HSE06 ΔSCF on r²SCAN geometries gives the Ag–Mg complex (Ag$_{Zn}$–Mg$_{Zn}$) in wurtzite ZnO (P6$_{3}$mc) (charge -1, atom: O with 1 Mg at 1.91 Å, 2 Zn at 1.91 Å and 1 Ag at 2.28 Å, 1.9 Å from the defect) (remark: such values missed their lab check) a binding-energy shift of the O 1s photoemission peak from its position in the defect-free material of -1.20 eV.

PBEsol ΔSCF on r²SCAN+rVV10 geometries predicts that an O atom (bonded to 3 Mo of the surface; one of 2 alike) of reacted SO2 (split into 2 × O (on Mo) and S (on Mo)) on bare Mo(110) (coverage 0.89 per nm²) (remark: not checked against measurements; other products may be lower) has an O 1s binding energy shift relative to O bonded to S in gas-phase SO$_{2}$ (work function of the adsorbate-free surface added) of -4.73 eV.

LAK ΔSCF on r²SCAN geometries predicts that an O atom (neighbours Ga at 1.80 Å (which has 4 O), Ga at 1.80 Å (4 O); 2.68 Å from the defect) at an O vacancy with one H 3.2 Å away (charge -1; as H on metal; the missing O was bonded to 3 Ga; the metals nearest to the vacant site are Ga at 1.6 Å, In at 1.8 Å, Ga at 2.1 Å, Ga at 3.1 Å and Ga at 3.4 Å) in amorphous In-Ga-O with In:Ga = 1:5 (remark: not checked against measurements; a learned potential made the glass; metals trap two of the electrons, and in HSE06 such forms are almost never as stable as charge +1; without the cell's charged background, about 0.2 eV higher per unit of positive charge) has an O 1s chemical shift in binding energy, referenced to the average of all O sites in the defect-free film of -0.88 eV.

PBEsol ΔSCF on HSE06 geometries gives an O atom (bonded to 1 H at 1.05 Å and 2 Si at 1.72 Å; bonded to the added H; 4.2 Å into the amorphous SiO2 from the interface) at interstitial H (charge +1; 4.8 Å into the amorphous SiO2 from the interface) in a stack of SiO2 on Si(001) under 1.5% biaxial compression (remark: atoms' shifts narrowly missed their lab check; one small model of the interface) an O 1s core-level shift with respect to the mean binding energy in the interior of a-SiO$_{2}$ without the defect of 2.62 eV, an initial-state part of ΔE$_{B}$(O 1s) w.r.t. the mean E$_{B}$ of interior sites in amorphous SiO$_{2}$ with the defect absent of 2.80 eV and a core-hole screening part of the oxygen 1s XPS peak shift from the mean position inside the defect-free amorphous SiO$_{2}$ layer of -0.18 eV.

HSE06 ΔSCF on r²SCAN geometries gives an O atom (of a hydroxyl; neighbours Zn at 1.98 Å (which has 4 O), Zn at 2.15 Å (5 O), In at 2.33 Å (6 O); H at 0.983 Å; 0.98 Å from the defect) at interstitial H (charge +1; as a hydroxyl; nearest metals Zn at 2.4 Å, Zn at 2.4 Å, Zn at 2.5 Å, In at 2.8 Å and Ga at 2.8 Å) in amorphous mixed oxide of indium, gallium and zinc in the atomic proportions 1:3:6 (remark: a learned potential made the glass; includes a lasting rearrangement of the glass; without the cell's charged background, about 0.2 eV higher per unit of positive charge) an O 1s chemical shift in binding energy, referenced to the average of all O sites in the defect-free film of 1.33 eV.

HSE06 ΔSCF on r²SCAN geometries gives an O atom (neighbours Ga at 1.83 Å (which has 4 O), Ga at 1.85 Å (5 O), Ga at 1.98 Å (4 O); 2.53 Å from the defect) at interstitial H (charge -1; as H on metal; nearest metals Ga at 1.6 Å, Ga at 2.5 Å, Zn at 2.6 Å, Ga at 2.9 Å and Ga at 3.1 Å) in amorphous Ga-Zn-O with Ga:Zn = 2:1 (remark: not checked against measurements; a learned potential made the glass; usually not the lowest form at this charge; without the cell's charged background, about 0.2 eV higher per unit of positive charge) an O 1s chemical shift in binding energy, referenced to the average of all O sites in the defect-free film of -0.17 eV.

LAK ΔSCF on r²SCAN geometries predicts that an O atom (of a hydroxyl; neighbours Ga at 1.88 Å (which has 4 O), Zn at 2.15 Å (5 O), In at 2.32 Å (6 O); H at 1.023 Å; 1.02 Å from the defect) at interstitial H (charge +1; as a hydroxyl; nearest metals In at 2.5 Å, Ga at 2.6 Å, Zn at 2.6 Å, In at 2.6 Å and In at 2.7 Å) in amorphous mixed oxide of indium, gallium and zinc in the atomic proportions 3:1:1 (remark: a learned potential made the glass; without the cell's charged background, about 0.2 eV higher per unit of positive charge) has an O 1s chemical shift in binding energy, referenced to the average of all O sites in the defect-free film of 1.29 eV.

r²SCAN ΔSCF predicts that an O atom (neighbours Zn at 1.86 Å (which has 4 O), Ga at 1.88 Å (4 O), Ga at 2.00 Å (5 O); 3.58 Å from the defect) at an O vacancy with one H 2.3 Å away (charge -1; as H on metal; the missing O was bonded to 2 In and 1 Ga; the metals nearest to the vacant site are Ga at 1.4 Å, In at 1.8 Å, In at 2.2 Å, Ga at 3.3 Å and Zn at 3.5 Å) in amorphous InGaZnO$_{4}$ cooled from the melt at 3 K/ps (remark: not checked against measurements; a learned potential made the glass; metals trap two of the electrons, and in HSE06 such forms are almost never as stable as charge +1; without the cell's charged background, about 0.2 eV higher per unit of positive charge) has an O 1s chemical shift in binding energy, referenced to the average of all O sites in the defect-free film of -0.46 eV.

r²SCAN ΔSCF predicts that an O atom (neighbours Ga at 1.93 Å (which has 5 O), In at 2.13 Å (5 O), In at 2.14 Å (5 O); 2.8 Å from the defect) at an O vacancy (charge 0; the missing O was bonded to 2 In and 1 Ga; nearest metals Ga at 1.7 Å, In at 1.9 Å, In at 2.4 Å, In at 3.0 Å and Ga at 3.1 Å) in amorphous In-Ga-O with In:Ga = 2:1 (remark: not checked against measurements; a learned potential made the glass) has an O 1s chemical shift in binding energy, referenced to the average of all O sites in the defect-free film of -0.27 eV.

r²SCAN ΔSCF predicts that an O atom (neighbours Ga at 1.86 Å (which has 5 O), Zn at 1.88 Å (3 O), In at 2.05 Å (5 O); 3.65 Å from the defect) at an O vacancy holding one H (charge +1; as H on metal; the missing O was bonded to 1 Ga and 3 Zn; nearest metals Ga at 1.8 Å, Zn at 2.1 Å, Zn at 2.4 Å, Zn at 2.5 Å and In at 3.2 Å) in amorphous mixed oxide of indium, gallium and zinc in the atomic proportions 3:2:1 (remark: not checked against measurements; a learned potential made the glass; without the cell's charged background, about 0.2 eV higher per unit of positive charge) has an O 1s chemical shift in binding energy, referenced to the average of all O sites in the defect-free film of 0.47 eV.

HSE06 ΔSCF predicts that an O atom (bonded to 1 Al at 1.96 Å and 2 Zr at 1.99 to 2.13 Å; 2.3 Å from the defect's centre; 0.9 Å into the amorphous ZrO2 from the interface) at an O vacancy (charge 0; 1.1 Å into the amorphous Al2O3 from the interface) in a stack of non-crystalline ZrO$_{2}$ layer over a non-crystalline Al$_{2}$O$_{3}$ underlayer (remark: atoms' shifts narrowly missed their lab check; one small model of the interface) has a ΔE$_{B}$(O 1s) relative to the same atom in the defect-free system of 0.11 eV.

PBEsol ΔSCF on r²SCAN+rVV10 geometries predicts that an O atom (bonded to O, and to Ti of the surface; one of 2 alike) of intact adsorbed O3 on (111) face of TiN with NH filling all positions of the missing next nitrogen layer (adsorbed at an areal density of 1.08/nm²) (remark: not checked against measurements; an idealized termination; at best metastable, as a reacted form is lower; a bond of the surface opens) has an O 1s XPS BE shift (ref. O bonded to O in O$_{3}$ gas, adsorbate-free surface WF added) of -7.98 eV.

r²SCAN ΔSCF predicts that an O atom (of a hydroxyl; neighbours In at 2.22 Å (which has 5 O), In at 2.30 Å (6 O), In at 2.38 Å (6 O); H at 0.980 Å; 0.98 Å from the defect) at interstitial H (charge +1; as a hydroxyl; nearest metals In at 2.4 Å, In at 2.6 Å, In at 2.7 Å, In at 2.9 Å and In at 3.0 Å) in In$_{2}$O$_{3}$ with an amorphous structure (remark: a learned potential made the glass; without the cell's charged background, about 0.2 eV higher per unit of positive charge) has an O 1s chemical shift in binding energy, referenced to the average of all O sites in the defect-free film of 1.57 eV.

HSE06 ΔSCF gives an O atom (bonded to 2 Si at 1.55 to 1.68 Å with an angle of 146°; 2.4 Å from the defect's centre; 6.4 Å into the amorphous SiO2 from the other interface) at an O vacancy (charge +2; 5.9 Å into the amorphous SiO2 from the interface) in a stack of non-crystalline Al$_{2}$O$_{3}$ layer over a non-crystalline SiO$_{2}$ underlayer (remark: atoms' shifts narrowly missed their lab check; one small model of the interface; includes this model's interface dipole) an O 1s core-level shift with respect to the mean binding energy in the interior of a-Al$_{2}$O$_{3}$ without the defect of 4.02 eV.

r²SCAN ΔSCF on r²SCAN+rVV10 geometries gives an O atom (in C4CoO4; bonded to C; O-C 1.15 Å; one of 6 alike) of reacted Co2(CO)8 (split into 2 × C4CoO4 (on Co and Si)) on bare CoSi2(111), ending in a Si-Co-Si trilayer (coverage 0.91 per nm²) (remark: not checked against measurements; other products may be lower) a ΔE$_{B}$(O 1s) + Φ(adsorbate-free surface), relative to the average over 6 O bonded to C in gaseous Co$_{2}$(CO)$_{8}$ of -2.18 eV, an initial-state part of the O 1s shift (relative to O bonded to C in gaseous Co2(CO)8, a mean over 6 such atoms, after adding the adsorbate-free surface's work function) of -0.15 eV and a final-state (screening) part of the O 1s shift (relative to O bonded to C in gaseous Co2(CO)8, a mean over 6 such atoms, after adding the adsorbate-free surface's work function) of -2.03 eV.

HSE06 ΔSCF on r²SCAN geometries gives Ag incorporated on the Ti sublattice in tetragonal SrTiO$_{3}$ (charge +1, atom: O with 1 Ag at 1.98 Å, 1 Ti at 2.01 Å and 4 Sr at 2.61 to 2.94 Å, 2.0 Å from the defect) (remark: such values missed their lab check; metastable, as the same atoms form a lower defect; less sure, as charge may have moved towards the hole) an O 1s core-level shift relative to the same site in the perfect crystal of 0.25 eV and an O 1s XPS chemical shift vs. the mean of all oxygen sites in the defect-free crystal of 0.25 eV.